Calculated properties

Task: estimate the GGA-PBEsol result for Zn substituting for In in MgInGaO4 [Imma] (1 in 4).
Answer: ΔE_sub 1.9 eV

Q: What does HSE give for a neutral Sn vacancy (site 1 of 3) in Sn3Si7 [Imm2] (30-atom cell, Sn-rich) (remark: doubtful: it includes the strain energy of another functional's geometry)?
A: The formation energy E_f is 0.4 eV.

Q: What does GGA-PBEsol give for the (100) surface of SrCa4S5 [C2/m] (5.8 Å film)?
A: The specific surface energy is 1.4 J m⁻².

Q: What does GGA-PBEsol give for the (010) surface of ZnCaBa [C2/m, #12] (4.4 Å film)?
A: The WF is 2.5 eV.